When ordered Mg0.5Zn0.5Se [Pmn2_1] is calculated with SevenNet-0 (machine-learned potential), the incompressibility is 52 GPa. When Y2CuGa intermetallic [Fm-3m] is calculated with DFT (PBEsol), the incompressibility is 75 GPa.